First-principles data

Zr₄Cu₃ (107) [I4/mmm] by r²SCAN → γ_surf 1.69 J m⁻²
Sr₃WO₆ (112̄0) [R3̄] by r²SCAN (remark: may be polar) → γ_surf 1.48 J m⁻²
Hf3ZrN2 [Pm], (10-2) surface by r²SCAN → γ_surf 2.06 J m⁻²
Ba4Nb2O9 [P63/m], (10-14) surface by r²SCAN → γ_surf 0.70 J m⁻²
BaTaO3 [Pm-3m], (110) surface by r²SCAN+rVV10 → γ_surf 1.66 J m⁻²
Ca₆ZrO₈ (311) [Fm3̄m] by r²SCAN → γ_surf 1.42 J m⁻²
ScNi₅ (0001) [P6/mmm] by r²SCAN → γ_surf 2.12 J m⁻²
Ba₂Zn(PO₄)₂ (010) [P2₁/c] by r²SCAN → γ_surf 0.50 J m⁻²
Sr₂F₅ (130) [Ibam] by r²SCAN+rVV10 → γ_surf 0.65 J m⁻²
La3ZnO [Cmcm], (001) surface by r²SCAN+rVV10 → γ_surf 1.09 J m⁻²
Cu₂Ga₂Se₃S (201̄) [C2] by r²SCAN → γ_surf 0.49 J m⁻²
La₃Mg₄Rh₄ (112) [Immm] by r²SCAN (remark: perhaps lowered by a distortion) → γ_surf 0.88 J m⁻²
Mg₈Hg₄Zn₄SeS₁₅ (311) [Cm] by r²SCAN → γ_surf 0.52 J m⁻²
Fe₁₀OF₁₉ (115) [Amm2] by r²SCAN+U+rVV10 (remark: may be polar) → γ_surf 0.82 J m⁻²
LiSrBi (210) [Pnma] by r²SCAN → γ_surf 0.58 J m⁻²
HfZrZn₂ (310) [Fm3̄m] by r²SCAN → γ_surf 2.08 J m⁻²
Ba3Y4O9 [R32], (01-12) surface by r²SCAN+rVV10 (remark: perhaps lowered by a distortion) → γ_surf 1.06 J m⁻²
CdAlSbS [R3m], (01-18) surface by r²SCAN+rVV10 → γ_surf 0.68 J m⁻²
Hf₃MnFe₈ (112̄6) [R3m] by r²SCAN → γ_surf 2.50 J m⁻²
monazite-type NdAsO₄ (001) by r²SCAN → γ_surf 0.71 J m⁻²
NaCaMgFeSi4O12 [C2], (110) surface by r²SCAN+U → γ_surf 0.99 J m⁻²
Mg₄Ga₈TiSn₃N₁₆ (114) [I4̄m2] by r²SCAN → γ_surf 1.89 J m⁻²
TlY(BO₃)₂ (101̄4) [R3̄] by r²SCAN → γ_surf 0.77 J m⁻²
HfTaSi (311) [Fmmm] by r²SCAN → γ_surf 2.48 J m⁻²
Y₃PtGe₂ (101) [Pnma] by r²SCAN → γ_surf 1.07 J m⁻²
GaTi6N3 [P21/m], (100) surface by r²SCAN → γ_surf 1.90 J m⁻²
Ir₂MnGa (331) [Fm3̄m] by r²SCAN → γ_surf 2.32 J m⁻²
Ag2ZnSnS4 [I-4], (101) surface by r²SCAN+rVV10 (remark: may be polar) → γ_surf 0.58 J m⁻²
Y4As3 [R-3m], (01-15) surface by r²SCAN+rVV10 → γ_surf 1.00 J m⁻²
Zr₂Be₁₇ (123̄2) [R3̄m] by r²SCAN+rVV10 → γ_surf 2.90 J m⁻²
VCrSi₄ (010) [P2] by r²SCAN → γ_surf 1.92 J m⁻²
GaSi₃C₃N (001) [Pm] by r²SCAN (remark: may be polar) → γ_surf 2.46 J m⁻²